First-principles data

Task: estimate the rev-vdW-DF2 result for the reaction Rh(C2H4)2(acac)* → Rh(C2H4)2* + acac* on Rh(211) (acac: acetylacetonate).
Answer: Rh-O bond length in the transition state (breaking bond) 2.71 Å, magnitude of the imaginary vibrational wavenumber at the saddle point, slab kept rigid 32 cm^-1, q_Bader(ads) at the TS -0.38 e and zero-point energy correction to the forward activation energy -0.05 eV